Computed values

r2SCAN meta-GGA run on Cs3HgZn2F9 (P-3m1) finished: formation energy = -2.58 eV/atom
r2SCAN meta-GGA run on hexagonal Zn3Fe (No. 194) finished: electrons per atom (filled shells, Fe 3d) = 7.0, band centre from the Fermi level (filled shells, Fe 3d) = -2.41 eV, electrons per atom (filled shells, Zn 3d) = 10, band centre from the Fermi level (filled shells, Zn 3d) = -7.67 eV